Calculated properties

Compound  Symmetry  Case  Method  ΔE_ads(CO) at the HSE06 level [eV]
La2Pd4Cu3  C2/m  (001) surface, slab: large  the study of adsorption in HSE06 (starting from r2SCAN's structures)  -1.091